{"compound": "PdIBr", "space_group": "P21/c", "method": "rev-vdW-DF2", "volume [Å³/atom]": 29}
{"compound": "Heusler Rh2CuSn", "space_group": "Fm-3m", "method": "r2SCAN meta-GGA", "calculated band gap [eV]": 0.0}